Calculated properties

* wurtzite gallium(III) nitride, Al-Cd pair (Al_{Ga}–Cd_{Ga}), charge 0, spin 1/2, about Cs symmetry, nucleus: Ga with 4 N at 1.94 to 1.95 Å, 1.95 Å from the atom with the most spin: r2SCAN on HSE06 geometries (remark: the isotropic part lacks core polarization; in a test radical the isotropic part was over 25% off the all-electron value) isotropic ⁶⁹Ga hyperfine coupling a -73.5 MHz, axial ⁶⁹Ga hyperfine coupling b (A∥ = a + 2b) 1.60 MHz